[PET-MAD-S 1.6 (machine-learned potential)] SrCaAg₃ (#63), (001) slab, 9.3 Å thick film: E_surf = 0.7 J m⁻²
[MS-PBEl] HfRhSi, (100) film, about 13 Å thick: density of states within about 0.2 eV of the Fermi energy = 0.619 states/eV per atom
[r²SCAN] SrCaPb (#62), Na on the Ca site (Na_Ca), 12.5% Na doping: lattice constant a = 8.376 Å, cell parameter along the b axis = 5.238 Å, lattice constant c = 9.706 Å, average bond length at the dopant site (4 nearest neighbors) = 3.284 Å, ΔV/V (per-atom volumes) = -0.667 %
[PBEsol] Ba5SbP2 (Fmmm), Te substituting for P, 1 in 8: density of states within about 0.4 eV of the Fermi energy = 0.681 states/eV per atom
[MS1] Ir₂Co₂PbGeO₁₂ (#157): density of states within about 0.4 eV of the Fermi energy = 0.553 states/eV per atom, maximum local spin moment = 0.231 μ_B
[LDA] CrRu2 (Pnma), (100) surface, 10.3 Å film: vacuum work function = 4.5 eV
[r²SCAN] Ti₂GeO₆ (#136), (001) slab, 4.4 Å thick film: ionization potential (IP) = 5.3 eV
[HSE06] Ca₄MgGa₃ (#123), Al on the Ga site (Al_Ga) (site 1 of 3), 1-in-12 replacement: density of states within about 0.4 eV of the Fermi energy = 0.382 states/eV per atom
[PBEsol] V3Ag2 (Fmmm) (remark: doubtful: it relaxed to a cell whose proportions differ from the given one's by over 8%): atomic volume = 14 Å3/atom
[PBEsol] Ge4C (C2/m), (110) surface, 3.6 Å film: E_surf = 0.8 J m⁻²
[r²SCAN+rVV10] K₂RuBr₆ (#12): maximum local spin moment = 1.515 μ_B
[r²SCAN] Y2Hf2N3 (C2/m), neutral Y vacancy, 35-atom cell, from the pure elements: E_form = 3.8 eV